Computed values

non-crystalline SiO2 with 4.1 surface OH groups per square nanometer, tetrakis(dimethylamido)zirconium adsorbed on a full inhibitor layer of (dimethylamino)trimethylsilane (bound by SiMe3(NMe2) + H* → SiC3H9* + C2H7N; 2.8 per nm²), 1.45 nm² supercell by rev-vdW-DF2//r2SCAN+rVV10 (remark: not checked against measurements; one patch of a glass that a learned potential made; the slab has a lower form) => molecular adsorption energy (negative if bound) -0.61 eV